DFT results

(101) face of alpha-cristobalite SiO2 carrying 4.9 hydroxyls per square nanometre as single silanols, C atom (in C12H29O4Zr; bonded to 3 H and C; one of 8 alike) of reacted Zr(OiPr)4 (turned into C12H29O4Zr (with H from the slab, on O)), surface coverage 0.61 nm⁻²
functional: PBEsol ΔSCF on r2SCAN+rVV10 geometries
remark: not checked against measurements; other products may be lower
core-level C 1s binding-energy shift (relative to C bonded to 3 H and C in gaseous Zr(OiPr)4): -0.37 eV